Simulation summary

Compound, Space group, Case, Method, γ_surf [J/m^2], observed
beryllium(10-10) surface, #194, terminated by Be over Be, r²SCAN, 1.97, "Be (hcp, P63/mmc): mean surface energy 1 J/m²"
Li3N4NbSr2(010) surface, #58, "terminated by a half layer of N over a half layer of Sr, a half layer of N and Li2Nb", r²SCAN, 1.28, -